Calculated properties

formula	symmetry	functional	mean longitudinal polar phonon [meV]
aluminum monoxycarbide (Al2CO)	P-4m2	r2SCAN meta-GGA	90
lanthanum magnesium aluminum sulfide (La3MgAlS7)	P6_3	r2SCAN meta-GGA	34
strontium molybdenum nitride (Sr3Mo2N6)	Imm2	r2SCAN meta-GGA	61
Sr2TaN3	C2/c	r2SCAN meta-GGA	47
AgPS	Pnma	r2SCAN meta-GGA	19
cadmium zinc telluride (CdZn3Te4)	P-43m	r²SCAN+rVV10 and r²SCAN	24
bismuth cobalt aluminum oxide (Bi2CoAlO6)	R3	r²SCAN+U	55
RhSbAs	P2_1/c	r2SCAN meta-GGA	28
strontium calcium phosphide (SrCa2P2)	P-3m1	r²SCAN+rVV10 and r²SCAN	34
barium palladium hydride (Ba2PdH4)	Pnma	r2SCAN meta-GGA	41
BaSe3	P-421m	r²SCAN+rVV10 and r²SCAN	16
gold iridium sulfide (AuIrS2)	P6_3/mmc	r2SCAN meta-GGA	13
CdZnSe2	P3m1	r²SCAN+rVV10 and r²SCAN	28
magnesium cadmium telluride (MgCdTe2)	I-42d	r²SCAN+rVV10 and r²SCAN	25
Cs2P2S6	Immm	r²SCAN+rVV10 and r²SCAN	22
silver copper aluminum sulfide (AgCuAl2S4)	I-42m	r2SCAN meta-GGA	51
hafnium palladium antimonide (Hf3Pd4Sb4)	I-42m	r2SCAN meta-GGA	23
HgCd3S4	Pmn21	r²SCAN+rVV10 and r²SCAN	31
A-type promethium oxide	-	r2SCAN meta-GGA	63
CoAsS	P213	r2SCAN meta-GGA	39
barium calcium silver arsenide (BaCaAg2As2)	P-3m1	r²SCAN+rVV10 and r²SCAN	15
AgZnPS4	Pna2_1	r2SCAN meta-GGA	31
lithium hydrogen tartrate (C4H5LiO6)	P2_1	r²SCAN+rVV10 and r²SCAN	61
Ge2ON2	Imm2	r2SCAN meta-GGA	78
M'-lutetium tantalate	-	r2SCAN meta-GGA	67
Ba4Zr3S10	I4/mmm	r²SCAN+rVV10 and r²SCAN	35
gallium aluminum phosphide (GaAlP2)	P-4m2	r2SCAN meta-GGA	54
Ag2MoO4	Fd-3m	r2SCAN meta-GGA	34
cadmium beryllium selenide (CdBeSe2)	I-42d	r2SCAN meta-GGA	32
ZnAl2Te2Se2	P1	r²SCAN+rVV10 and r²SCAN	34
CdAs2	I4122	r²SCAN+rVV10 and r²SCAN	14
potassium silver arsenide (K2AgAs)	Cmcm	r²SCAN+rVV10 and r²SCAN	18